Relaxed structures from a DFT study of these cases:
- (tert-butylimido)tris(dimethylamido)tantalum adsorbed on a full inhibitor layer of aniline (bound by aniline → C6H6N* + ½ H2; 2.7 per nm²) on bare W(110)
- the reaction Ta(NtBu)(NMe2)3 → C10H26N4Ta* + H* (by C-H scission; Ta(NtBu)(NMe2)3 = (tert-butylimido)tris(dimethylamido)tantalum) at a full inhibitor layer of aniline (bound by aniline → C6H6N* + ½ H2; 2.7 per nm²) on bare W(110)
- the reaction [C6H5N]H* + Ta(NtBu)(NMe2)3 → [C6H5N]Ta(NtBu)(NMe2)2* + HNMe2 (Ta(NtBu)(NMe2)3 = (tert-butylimido)tris(dimethylamido)tantalum) at a full inhibitor layer of aniline (bound by aniline → C6H6N* + ½ H2; 2.7 per nm²) on bare W(110)
- the reaction Ta(NtBu)(NMe2)3 → Ta(NtBu)(NMe2)2* + NMe2* (Ta(NtBu)(NMe2)3 = (tert-butylimido)tris(dimethylamido)tantalum) at a full inhibitor layer of aniline (bound by aniline → C6H6N* + ½ H2; 2.7 per nm²) on bare W(110)
- (tert-butylimido)tris(dimethylamido)tantalum adsorbed on a full inhibitor layer of aniline (bound by aniline → C6H6N* + ½ H2; 2.7 per nm²), less one molecule per cell, on bare W(110)
- the reaction Ta(NtBu)(NMe2)3 → C10H26N4Ta* + H* (by C-H scission; Ta(NtBu)(NMe2)3 = (tert-butylimido)tris(dimethylamido)tantalum) at a full inhibitor layer of aniline (bound by aniline → C6H6N* + ½ H2; 2.7 per nm²), less one molecule per cell, on bare W(110)
- the reaction [C6H5N]H* + Ta(NtBu)(NMe2)3 → [C6H5N]Ta(NtBu)(NMe2)2* + HNMe2 (Ta(NtBu)(NMe2)3 = (tert-butylimido)tris(dimethylamido)tantalum) at a full inhibitor layer of aniline (bound by aniline → C6H6N* + ½ H2; 2.7 per nm²), less one molecule per cell, on bare W(110)
- the reaction Ta(NtBu)(NMe2)3 → Ta(NtBu)(NMe2)2* + NMe2* (Ta(NtBu)(NMe2)3 = (tert-butylimido)tris(dimethylamido)tantalum) at a full inhibitor layer of aniline (bound by aniline → C6H6N* + ½ H2; 2.7 per nm²), less one molecule per cell, on bare W(110)

They can include metastable forms and reference structures, such as a clean host or a free molecule. Learned potentials proposed many of the starting structures, and made any amorphous part.

A slab (C34H51N8TaW84), relaxed in r2SCAN+rVV10 with the first 42 atoms held:
178
Lattice="12.9382 0 0 -5.9863 11.47 0 0 0 30" pbc="T T F"
W 3.862 0.273 6
W 11.586 0.819 6
W 6.373 1.365 6
W 1.159 1.912 6
W 8.883 2.458 6
W 3.669 3.004 6
W -1.545 3.55 6
W 6.179 4.096 6
W 0.965 4.643 6
W 8.69 5.189 6
W 3.476 5.735 6
W -1.738 6.281 6
W 5.986 6.827 6
W 0.772 7.374 6
W 8.497 7.92 6
W 3.283 8.466 6
W -1.931 9.012 6
W 5.793 9.558 6
W 0.579 10.104 6
W -4.635 10.651 6
W 3.09 11.197 6
W 0 0 8.235
W 7.724 0.546 8.235
W 2.51 1.092 8.235
W 10.235 1.639 8.235
W 5.021 2.185 8.235
W -0.193 2.731 8.235
W 7.531 3.277 8.235
W 2.317 3.823 8.235
W 10.042 4.37 8.235
W 4.828 4.916 8.235
W -0.386 5.462 8.235
W 7.338 6.008 8.235
W 2.124 6.554 8.235
W -3.09 7.101 8.235
W 4.635 7.647 8.235
W -0.579 8.193 8.235
W 7.145 8.739 8.235
W 1.931 9.285 8.235
W -3.283 9.832 8.235
W 4.441 10.378 8.235
W -0.772 10.924 8.235
W 3.876 0.275 10.445
W 0.751 7.399 10.443
W 3.281 8.45 10.448
W 0.59 10.107 10.434
W 3.118 11.171 10.422
W 11.597 0.839 10.459
W 6.359 1.363 10.462
W 1.158 1.917 10.522
W 8.897 2.476 10.489
W 3.641 3.014 10.481
W -1.546 3.555 10.453
W 6.201 4.082 10.466
W 0.962 4.646 10.494
W 8.69 5.183 10.458
W 3.458 5.747 10.486
W -1.764 6.268 10.483
W 5.994 6.819 10.458
W 8.493 7.91 10.486
W -1.923 9.028 10.478
W 5.808 9.549 10.512
W -4.627 10.656 10.497
W 7.863 0.531 12.6
W 10.278 1.687 12.581
W 4.844 4.872 12.634
W -0.445 5.497 12.582
W -3.114 7.121 12.648
W -0.598 8.237 12.648
W -3.277 9.84 12.634
W 4.413 10.41 12.581
W 2.634 1.063 12.707
W 5.029 2.166 12.655
W -0.144 2.753 12.683
W 7.497 3.276 12.673
W 7.335 6.006 12.679
W 2.047 6.564 12.66
W 4.618 7.631 12.72
W 7.086 8.718 12.705
W 1.925 9.249 12.681
W -0.674 10.948 12.709
W 12.803 0.001 12.803
W 10.018 4.362 12.801
W 2.285 3.916 12.856
H -2.348 8.431 13.757
N 6.281 2.142 14.37
N 2.672 5.575 14.418
C 6.632 0.743 14.549
N 1.047 3.114 14.462
C 4.049 5.995 14.579
C -5.082 10.373 14.638
C -3.733 11.036 14.603
C 1.045 1.716 14.687
C 0.139 9.794 14.719
C 2.5 10.553 14.66
C 8.056 0.488 14.752
C 2.309 1.024 14.835
C 4.995 4.916 14.811
C 6.414 5.277 14.826
C 5.818 7.703 14.824
C 1.567 9.461 14.847
C -0.358 11.174 14.841
N 9.939 4.046 14.887
C 6.838 6.643 14.88
C 4.404 7.375 14.879
C -0.215 1.078 14.962
H -0.89 5.674 15.024
H 7.889 9.347 15.013
H 3.53 10.376 15.001
C 6.682 11.135 15.031
H -0.523 9.022 15.119
H -2.947 10.485 15.121
H 6.035 2.628 15.234
H 9.098 3.562 15.187
H 0.618 3.663 15.205
H 7.101 4.545 15.238
H 8.651 1.191 15.332
H 11.884 1.682 15.291
H 2.146 5.504 15.286
H 6.069 8.625 15.336
H 4.639 4.057 15.375
H 7.751 6.867 15.413
H 3.709 8.02 15.405
H 3.038 1.443 15.525
H 1.832 8.626 15.489
H 5.828 10.64 15.472
H -1.199 11.409 15.489
C -2.138 4.166 15.942
C -1.022 5.031 15.9
H -1.81 7.628 15.861
H -3.346 6.614 16.114
C -2.767 7.501 16.347
H 0.66 5.861 16.927
C -0.163 5.153 16.985
C 10.594 3.452 17.147
H -1.336 9.386 17.113
H 9.738 2.784 17.216
H 5.256 6.189 17.206
H -2.792 10.407 17.235
N -3.162 8.331 17.296
H 0.862 0.035 17.352
H 7.188 4.72 17.387
C -2.313 9.492 17.589
H 5.456 10.434 17.589
C 5.556 6.675 18.141
H 5.236 7.715 18.111
C -1.476 3.575 18.219
C -0.366 4.42 18.152
C 7.466 5.223 18.321
N 6.996 6.6 18.31
C 0.776 0.349 18.393
H 0.332 1.347 18.412
H 8.557 5.167 18.399
H 10.987 0.316 18.637
C 5.445 10.788 18.621
H -2.172 9.582 18.669
H 1.778 0.405 18.825
Ta 8.313 7.993 18.757
H 0.31 4.515 18.992
H 5.04 6.168 18.969
H 11.275 3.001 19.121
N 7.453 9.51 19.064
H 7.036 4.657 19.158
H 4.82 10.114 19.21
C 6.872 10.82 19.182
H -2.585 6.088 19.258
C -2.652 6.467 20.284
N -3.581 7.583 20.388
H -1.637 6.779 20.562
C 6.832 11.227 20.659
H 12.361 0.743 20.77
H -2.939 5.628 20.932
H -5.094 11.27 21.067
H 6.253 10.506 21.239
C -3.596 8.165 21.713
H -4.301 8.993 21.748
H -2.6 8.537 21.99
H 9.049 7.423 22.468

A slab (C34H51N8TaW84), relaxed in r2SCAN+rVV10 with the first 42 atoms held:
178
Lattice="12.9382 0 0 -5.9863 11.47 0 0 0 30" pbc="T T F"
W 3.862 0.273 6
W 11.586 0.819 6
W 6.373 1.365 6
W 1.159 1.912 6
W 8.883 2.458 6
W 3.669 3.004 6
W -1.545 3.55 6
W 6.179 4.096 6
W 0.965 4.643 6
W 8.69 5.189 6
W 3.476 5.735 6
W -1.738 6.281 6
W 5.986 6.827 6
W 0.772 7.374 6
W 8.497 7.92 6
W 3.283 8.466 6
W -1.931 9.012 6
W 5.793 9.558 6
W 0.579 10.104 6
W -4.635 10.651 6
W 3.09 11.197 6
W 0 0 8.235
W 7.724 0.546 8.235
W 2.51 1.092 8.235
W 10.235 1.639 8.235
W 5.021 2.185 8.235
W -0.193 2.731 8.235
W 7.531 3.277 8.235
W 2.317 3.823 8.235
W 10.042 4.37 8.235
W 4.828 4.916 8.235
W -0.386 5.462 8.235
W 7.338 6.008 8.235
W 2.124 6.554 8.235
W -3.09 7.101 8.235
W 4.635 7.647 8.235
W -0.579 8.193 8.235
W 7.145 8.739 8.235
W 1.931 9.285 8.235
W -3.283 9.832 8.235
W 4.441 10.378 8.235
W -0.772 10.924 8.235
W 3.87 0.268 10.447
W 0.762 7.401 10.43
W 3.287 8.452 10.445
W 0.591 10.112 10.425
W 3.114 11.17 10.417
W 11.589 0.838 10.463
W 6.351 1.364 10.465
W 1.153 1.911 10.529
W 8.888 2.465 10.481
W 3.636 3.01 10.482
W -1.551 3.549 10.451
W 6.199 4.077 10.459
W 0.965 4.644 10.494
W 8.701 5.19 10.484
W 3.46 5.744 10.483
W -1.75 6.282 10.471
W 5.995 6.817 10.459
W 8.498 7.922 10.504
W -1.933 9.02 10.485
W 5.809 9.553 10.518
W -4.632 10.656 10.507
W -0.397 5.517 12.548
W 7.853 0.532 12.583
W 10.254 1.715 12.609
W 4.839 4.859 12.628
W -0.57 8.237 12.597
W 4.401 10.419 12.582
W 2.628 1.047 12.702
W 5.03 2.15 12.652
W -0.184 2.77 12.684
W 7.508 3.282 12.717
W 9.993 4.37 12.682
W 7.297 5.998 12.652
W 2.072 6.564 12.657
W 4.621 7.624 12.722
W 7.063 8.74 12.694
W 1.929 9.244 12.678
W -3.241 9.794 12.674
W -0.681 10.923 12.711
W 12.788 0.01 12.83
W -3.048 7.1 12.761
W 2.266 3.911 12.857
H -3.126 8.461 14.035
N 6.288 2.145 14.365
N 2.67 5.567 14.415
C 6.646 0.75 14.549
N 0.983 3.136 14.466
N 9.934 5.629 14.494
C 4.05 5.977 14.577
C -5.1 10.392 14.645
C 2.507 10.558 14.627
C -3.752 11.066 14.594
C 8.071 0.496 14.733
C 0.992 1.736 14.697
C 2.274 1.062 14.813
C 4.991 4.892 14.798
C 6.416 5.243 14.797
C 5.827 7.675 14.819
C 1.573 9.468 14.847
C 0.142 9.805 14.754
C -0.341 11.184 14.849
H 9.025 5.388 14.875
C 6.854 6.616 14.855
C 4.414 7.353 14.884
C -0.24 1.079 15.023
H -0.744 6.984 15.031
H 7.889 9.365 15.011
H 3.542 10.381 14.957
C 6.671 11.139 15.084
H 6.031 2.626 15.228
H 0.569 3.69 15.213
H 7.081 4.505 15.245
H -0.53 9.054 15.175
H -2.971 10.545 15.152
H 8.674 1.206 15.296
H 11.842 1.679 15.316
H 2.133 5.516 15.279
H 6.087 8.596 15.333
H 4.637 4.038 15.371
H 7.753 6.841 15.424
H 3.722 7.998 15.412
H 2.988 1.478 15.523
C -2.049 5.355 15.497
H 1.853 8.646 15.501
H 5.823 10.631 15.523
H -1.196 11.429 15.474
C -0.895 6.126 15.676
H 9.795 3.659 16.234
C 10.676 4.28 16.379
H -2.312 8.964 16.643
C 0.014 5.831 16.692
H 0.877 6.475 16.828
H -3.433 7.478 16.816
C -3.228 8.521 17.022
H 4.329 9.719 17.02
H 5.443 5.621 17.149
H -4.373 11.228 17.159
C -1.354 3.987 17.385
H 7.82 5.058 17.406
C -0.201 4.758 17.548
H 11.773 0.276 17.68
N -4.072 9.234 17.764
H -2.747 10.875 17.787
H 3.001 10.531 17.865
C -3.814 10.666 17.911
H -1.538 3.144 18.041
C 3.833 9.833 17.985
C 5.472 6.13 18.118
H 4.772 6.962 18.089
H 0.505 4.53 18.338
H 3.43 8.86 18.274
C 7.786 5.537 18.393
N 6.811 6.616 18.401
H 10.436 0.962 18.624
H 8.798 5.902 18.602
C 11.288 0.278 18.658
H 5.147 5.416 18.888
H -4.13 11.001 18.9
Ta 7.399 8.406 18.982
C 4.836 10.335 19.031
H 7.545 4.767 19.138
N 5.966 9.448 19.06
H 12.004 0.648 19.396
H -3.075 7.377 19.945
C 4.173 10.358 20.413
H 3.283 10.993 20.4
H 3.879 9.349 20.707
N 8.212 8.393 20.792
C -3.455 7.7 20.921
H 4.865 10.75 21.16
H -2.691 8.36 21.352
H -3.535 6.811 21.562
H 6.775 9.392 21.927
C 7.731 8.891 22.062
H -4.495 9.604 22.502
H 7.599 8.075 22.785

A slab (C34H51N8TaW84, net moment 0.9 μB), relaxed in r2SCAN+rVV10 with the first 42 atoms held:
178
Lattice="12.9382 0 0 -5.9863 11.47 0 0 0 30" pbc="T T F"
W 3.862 0.273 6
W 11.586 0.819 6
W 6.373 1.365 6
W 1.159 1.912 6
W 8.883 2.458 6
W 3.669 3.004 6
W -1.545 3.55 6
W 6.179 4.096 6
W 0.965 4.643 6
W 8.69 5.189 6
W 3.476 5.735 6
W -1.738 6.281 6
W 5.986 6.827 6
W 0.772 7.374 6
W 8.497 7.92 6
W 3.283 8.466 6
W -1.931 9.012 6
W 5.793 9.558 6
W 0.579 10.104 6
W -4.635 10.651 6
W 3.09 11.197 6
W 0 0 8.235
W 7.724 0.546 8.235
W 2.51 1.092 8.235
W 10.235 1.639 8.235
W 5.021 2.185 8.235
W -0.193 2.731 8.235
W 7.531 3.277 8.235
W 2.317 3.823 8.235
W 10.042 4.37 8.235
W 4.828 4.916 8.235
W -0.386 5.462 8.235
W 7.338 6.008 8.235
W 2.124 6.554 8.235
W -3.09 7.101 8.235
W 4.635 7.647 8.235
W -0.579 8.193 8.235
W 7.145 8.739 8.235
W 1.931 9.285 8.235
W -3.283 9.832 8.235
W 4.441 10.378 8.235
W -0.772 10.924 8.235
W 3.869 0.269 10.446
W 0.762 7.402 10.431
W 3.287 8.452 10.446
W 0.591 10.112 10.425
W 3.114 11.169 10.417
W 11.589 0.838 10.463
W 6.351 1.364 10.464
W 1.153 1.912 10.528
W 8.888 2.466 10.48
W 3.637 3.009 10.482
W -1.55 3.55 10.451
W 6.198 4.076 10.458
W 0.965 4.644 10.495
W 8.7 5.19 10.482
W 3.459 5.744 10.484
W -1.75 6.282 10.471
W 5.995 6.817 10.459
W 8.497 7.923 10.504
W -1.934 9.02 10.484
W 5.809 9.553 10.519
W -4.632 10.656 10.509
W 7.854 0.534 12.578
W 10.255 1.715 12.609
W 4.839 4.86 12.628
W -0.397 5.518 12.55
W 7.298 5.996 12.649
W -0.569 8.237 12.598
W 4.402 10.419 12.582
W 2.629 1.048 12.702
W 5.031 2.151 12.653
W -0.184 2.769 12.683
W 7.508 3.283 12.716
W 9.991 4.37 12.679
W 2.071 6.564 12.66
W 4.62 7.625 12.721
W 7.063 8.737 12.699
W 1.927 9.245 12.682
W -3.241 9.796 12.678
W -0.681 10.924 12.709
W 12.789 0.007 12.828
W -3.049 7.101 12.757
W 2.268 3.911 12.858
H -3.126 8.461 14.03
N 6.295 2.15 14.363
N 2.675 5.566 14.415
N 0.981 3.137 14.464
N 9.942 5.63 14.482
C 6.657 0.757 14.55
C 4.054 5.981 14.576
C 2.518 10.565 14.62
C -3.747 11.069 14.599
C 8.082 0.504 14.729
C 0.993 1.738 14.695
C -5.092 10.392 14.651
C 2.276 1.066 14.813
C 5.001 4.9 14.799
C 6.424 5.258 14.803
C 5.824 7.687 14.82
C 1.584 9.475 14.849
C 0.153 9.811 14.759
C -0.329 11.19 14.847
H 9.037 5.401 14.882
C 6.854 6.632 14.857
C 4.412 7.357 14.883
C -0.238 1.077 15.019
H 7.903 9.371 15.034
H 3.553 10.389 14.95
H -0.8 7.062 15.064
C 6.678 11.138 15.082
H 6.042 2.634 15.226
H 0.568 3.69 15.212
H -0.52 9.066 15.186
H -2.97 10.55 15.164
H 8.689 1.214 15.287
H 11.844 1.674 15.315
H 7.09 4.527 15.26
H 2.139 5.516 15.28
H 6.079 8.607 15.336
H 4.65 4.048 15.376
H 7.753 6.863 15.424
H 3.72 7.998 15.414
H 2.989 1.486 15.52
C -2.026 5.362 15.476
H 1.866 8.66 15.509
H 5.834 10.628 15.528
H -1.184 11.433 15.473
C -0.903 6.172 15.672
H 9.884 3.609 16.169
C -2.192 4.253 16.324
C 0.03 5.876 16.667
H 0.868 6.55 16.82
H -2.356 9.088 16.815
H -3.48 7.594 16.922
H 4.237 9.711 17.032
C -3.288 8.637 17.135
H 5.519 5.629 17.157
H -4.314 11.331 17.171
C -1.263 3.962 17.311
C -0.138 4.77 17.489
H 7.935 5.172 17.494
H 11.692 0.271 17.656
H 2.894 10.537 17.842
H -1.409 3.093 17.944
N -4.167 9.347 17.891
H 4.779 6.973 18.04
C 3.729 9.847 17.989
C -3.913 10.778 18.026
C 5.502 6.163 18.112
H -2.836 10.97 18.093
H 0.583 4.543 18.265
H 3.331 8.879 18.3
N 6.814 6.696 18.427
H 10.33 0.994 18.538
C 7.822 5.65 18.477
C 11.18 0.31 18.619
H 8.805 6.048 18.751
H 5.17 5.458 18.888
H -4.387 11.161 18.932
C 4.721 10.379 19.031
Ta 7.321 8.5 19.056
N 5.845 9.49 19.1
H 7.561 4.87 19.205
H 11.877 0.706 19.361
H -3.116 7.624 20.111
C 4.038 10.45 20.402
H 3.154 11.091 20.36
H 3.733 9.453 20.722
N 8.054 8.466 20.904
C -3.565 7.885 21.076
H 4.725 10.858 21.145
H -2.881 8.597 21.559
H -3.594 6.976 21.692
H 6.486 9.309 21.992
C 7.477 8.891 22.16
H -4.837 9.654 22.646
H 7.385 8.05 22.862

A slab (C34H51N8TaW84), relaxed in r2SCAN+rVV10 with the first 42 atoms held:
178
Lattice="12.9382 0 0 -5.9863 11.47 0 0 0 30" pbc="T T F"
W 3.862 0.273 6
W 11.586 0.819 6
W 6.373 1.365 6
W 1.159 1.912 6
W 8.883 2.458 6
W 3.669 3.004 6
W -1.545 3.55 6
W 6.179 4.096 6
W 0.965 4.643 6
W 8.69 5.189 6
W 3.476 5.735 6
W -1.738 6.281 6
W 5.986 6.827 6
W 0.772 7.374 6
W 8.497 7.92 6
W 3.283 8.466 6
W -1.931 9.012 6
W 5.793 9.558 6
W 0.579 10.104 6
W -4.635 10.651 6
W 3.09 11.197 6
W 0 0 8.235
W 7.724 0.546 8.235
W 2.51 1.092 8.235
W 10.235 1.639 8.235
W 5.021 2.185 8.235
W -0.193 2.731 8.235
W 7.531 3.277 8.235
W 2.317 3.823 8.235
W 10.042 4.37 8.235
W 4.828 4.916 8.235
W -0.386 5.462 8.235
W 7.338 6.008 8.235
W 2.124 6.554 8.235
W -3.09 7.101 8.235
W 4.635 7.647 8.235
W -0.579 8.193 8.235
W 7.145 8.739 8.235
W 1.931 9.285 8.235
W -3.283 9.832 8.235
W 4.441 10.378 8.235
W -0.772 10.924 8.235
W -1.549 3.552 10.437
W 0.764 7.405 10.431
W 3.283 8.454 10.447
W 0.586 10.114 10.435
W 3.102 11.174 10.439
W 3.885 0.298 10.468
W 11.588 0.84 10.457
W 6.354 1.356 10.477
W 1.158 1.916 10.525
W 8.883 2.454 10.47
W 3.658 3.005 10.529
W 6.188 4.06 10.451
W 0.971 4.644 10.493
W 8.703 5.197 10.455
W 3.464 5.739 10.493
W -1.751 6.284 10.466
W 5.988 6.82 10.459
W 8.492 7.921 10.48
W -1.935 9.017 10.467
W 5.801 9.557 10.516
W -4.636 10.655 10.496
W -0.39 5.507 12.548
W 10.263 1.705 12.567
W 7.553 3.3 12.585
W 7.301 6.029 12.619
W -0.61 8.184 12.615
W -3.287 9.774 12.606
W 4.389 10.424 12.599
W 7.805 0.567 12.673
W 2.602 1.052 12.679
W -0.174 2.776 12.684
W 10.031 4.387 12.672
W 4.886 4.808 12.654
W 2.065 6.559 12.659
W -3.053 7.113 12.702
W 4.611 7.649 12.706
W 7.073 8.734 12.707
W 1.918 9.273 12.683
W -0.723 10.91 12.669
W 12.77 0.014 12.826
W 2.266 3.902 12.861
W 5.101 2.123 12.984
N 2.652 5.567 14.421
N 9.89 5.709 14.422
N 1.001 3.081 14.487
C -3.843 10.982 14.528
C 4.031 5.982 14.567
C 0.135 9.537 14.57
C -5.204 10.347 14.577
C 6.184 0.565 14.749
C 0.981 1.677 14.701
C 6.397 5.255 14.723
C 2.314 10.663 14.722
C 7.649 0.501 14.81
C 2.239 0.957 14.78
C 4.983 4.905 14.791
H 8.964 5.466 14.766
C 6.838 6.635 14.811
C 5.799 7.681 14.822
C 1.576 9.417 14.816
C -0.563 10.801 14.827
C 4.395 7.35 14.88
H -0.428 8.636 14.869
H 7.78 9.307 14.916
C -0.268 1.048 15.022
N 5.514 1.808 14.985
H -3.083 10.386 15.044
H 3.349 10.647 15.077
C 6.591 11.111 15.061
H 0.527 3.625 15.208
H 7.046 4.493 15.157
H 8.156 1.299 15.329
H 11.825 1.665 15.309
H 2.103 5.604 15.279
H 3.042 1.322 15.411
H 4.698 4.065 15.402
H 7.722 6.84 15.411
H 3.701 8.004 15.391
H 6.047 8.591 15.354
H -1.48 10.816 15.402
H 1.919 8.633 15.483
H 5.738 10.621 15.513
C -2.2 5.732 15.569
H -2.106 7.857 15.648
H 10.714 3.608 15.783
H 2.84 3.244 15.978
C -1.786 6.939 16.131
C -1.865 4.538 16.214
H 8.175 5.018 16.937
N 3.099 3.147 16.962
H 3.826 5.128 17.033
Ta 5.465 2.08 17.138
H 1.889 1.419 17.209
H 5.795 6.28 17.202
H -2.601 11.246 17.17
H 9.183 0.849 17.264
H 8.556 2.504 17.295
C -1.013 6.956 17.287
H 1.841 10.523 17.347
C -1.132 4.558 17.394
H 1.067 2.955 17.529
C 3.103 4.501 17.54
H 2.103 4.955 17.486
N 7.109 1.018 17.585
C 2.011 2.411 17.629
C 8.454 1.52 17.747
H -0.685 7.904 17.7
H 0.114 10.634 17.656
N 6.058 3.656 17.756
H -0.929 3.627 17.911
C -0.686 5.765 17.927
C 1.077 11.076 17.909
C 8.121 4.966 18.026
C -2.363 11.321 18.235
C 5.91 6.067 18.266
H 8.771 4.161 18.364
H 8.515 5.901 18.43
N 4.442 1.004 18.519
C 6.67 4.747 18.483
H -1.862 10.383 18.53
H 3.39 4.424 18.589
H 2.257 2.318 18.686
H 4.924 6.04 18.728
H 6.467 6.889 18.722
H 8.742 1.592 18.808
H -0.109 5.777 18.844
H -3.32 11.351 18.78
H 1.267 10.905 18.979
C 4.701 1.111 19.938
C 6.674 4.426 19.983
H 5.371 1.943 20.147
H 7.223 3.501 20.169
H 5.163 0.194 20.334
H 5.653 4.304 20.35
H 3.769 1.269 20.505
H 7.15 5.232 20.55

A slab (C32H44N7TaW84), relaxed in r2SCAN+rVV10 with the first 42 atoms held:
168
Lattice="12.9382 0 0 -5.9863 11.47 0 0 0 30" pbc="T T F"
W 3.862 0.273 6
W 11.586 0.819 6
W 6.373 1.365 6
W 1.159 1.912 6
W 8.883 2.458 6
W 3.669 3.004 6
W -1.545 3.55 6
W 6.179 4.096 6
W 0.965 4.643 6
W 8.69 5.189 6
W 3.476 5.735 6
W -1.738 6.281 6
W 5.986 6.827 6
W 0.772 7.374 6
W 8.497 7.92 6
W 3.283 8.466 6
W -1.931 9.012 6
W 5.793 9.558 6
W 0.579 10.104 6
W -4.635 10.651 6
W 3.09 11.197 6
W 0 0 8.235
W 7.724 0.546 8.235
W 2.51 1.092 8.235
W 10.235 1.639 8.235
W 5.021 2.185 8.235
W -0.193 2.731 8.235
W 7.531 3.277 8.235
W 2.317 3.823 8.235
W 10.042 4.37 8.235
W 4.828 4.916 8.235
W -0.386 5.462 8.235
W 7.338 6.008 8.235
W 2.124 6.554 8.235
W -3.09 7.101 8.235
W 4.635 7.647 8.235
W -0.579 8.193 8.235
W 7.145 8.739 8.235
W 1.931 9.285 8.235
W -3.283 9.832 8.235
W 4.441 10.378 8.235
W -0.772 10.924 8.235
W -1.547 3.555 10.439
W 6.192 4.063 10.45
W 0.765 7.402 10.429
W 3.285 8.455 10.445
W 0.588 10.113 10.433
W 3.101 11.171 10.439
W 3.884 0.295 10.468
W 11.586 0.841 10.455
W 6.355 1.353 10.473
W 1.158 1.916 10.528
W 8.884 2.453 10.471
W 3.656 3.006 10.518
W 0.969 4.644 10.491
W 8.7 5.197 10.462
W 3.465 5.739 10.489
W -1.755 6.287 10.468
W 5.99 6.82 10.462
W 8.49 7.92 10.49
W -1.942 9.017 10.47
W 5.802 9.557 10.516
W -4.632 10.656 10.5
W 10.256 1.708 12.57
W 7.552 3.301 12.584
W 4.883 4.807 12.641
W -0.391 5.506 12.554
W 7.303 6.028 12.647
W 2.077 6.563 12.64
W -0.609 8.197 12.601
W -3.29 9.785 12.621
W 4.392 10.419 12.601
W 7.808 0.558 12.678
W 2.606 1.059 12.683
W -0.185 2.772 12.685
W 10.025 4.388 12.671
W -3.04 7.106 12.719
W 4.623 7.639 12.716
W 7.079 8.749 12.699
W 1.92 9.262 12.684
W -0.714 10.901 12.663
W 12.764 0.021 12.823
W 5.097 2.124 12.919
W 2.258 3.901 12.859
N 2.638 5.571 14.395
N 0.971 3.123 14.477
N 9.909 5.667 14.467
C 4.022 5.963 14.55
C 0.13 9.516 14.598
C -5.201 10.389 14.59
C -3.845 11.043 14.552
C 6.234 0.542 14.68
C 0.944 1.726 14.704
C 6.355 5.158 14.744
C 2.338 10.622 14.692
C 7.702 0.485 14.811
C 2.209 1.025 14.787
C 4.931 4.853 14.787
H 8.973 5.482 14.804
H -0.464 6.496 14.81
C 6.842 6.519 14.839
C 5.838 7.602 14.825
C 1.574 9.39 14.826
C -0.543 10.797 14.814
N 5.554 1.796 14.886
C 4.421 7.321 14.881
H -0.467 8.647 14.922
H 7.788 9.352 14.934
C -0.3 1.087 15.016
H -3.087 10.47 15.091
H 3.371 10.585 15.053
C 6.579 11.144 15.055
H 0.536 3.686 15.206
H 6.991 4.369 15.151
H 11.788 1.696 15.308
H 2.108 5.508 15.261
H 6.117 8.509 15.348
H 8.181 1.243 15.42
H 4.584 4.029 15.396
H 3.748 7.985 15.409
H -1.474 10.857 15.359
H 2.956 1.423 15.466
C -2.169 5.4 15.549
H 7.713 6.699 15.467
H 1.931 8.601 15.48
H 5.733 10.643 15.51
C -0.848 5.853 15.611
H 9.264 4.264 16.588
C 10.285 4.637 16.626
C -0.052 5.575 16.72
H 0.947 5.996 16.781
H 3.37 5.423 16.948
Ta 5.393 1.735 16.96
H 1.088 10.774 17.132
H 5.776 5.882 17.2
H -2.675 10.02 17.365
H -0.93 10.233 17.546
H 2.682 11.391 17.542
H 1.826 0.469 17.6
N 4.979 3.321 17.635
N 3.931 0.554 17.654
C -1.848 4.345 17.716
C -0.538 4.815 17.777
N 7.089 1.28 17.894
C -1.899 10.6 17.889
C 1.627 11.396 17.85
H 2.505 2.064 17.955
H 2.52 4.278 18.003
C 3.292 5.049 17.969
C 2.633 0.997 18.128
C 5.716 5.568 18.242
C 4.645 4.484 18.415
H 8.928 2.127 18.456
H 10.689 3.754 18.531
H 6.697 5.197 18.547
H 0.083 4.608 18.639
H 2.988 5.876 18.617
C 7.879 2.103 18.786
H 7.498 3.121 18.803
H 1.56 10.918 18.837
H 5.475 6.441 18.855
H -1.985 10.368 18.96
H 2.513 0.799 19.203
H 7.871 1.706 19.812
C 4.562 4.063 19.888
H 3.798 3.294 20.017
H 5.517 3.652 20.219
H 4.311 4.918 20.521
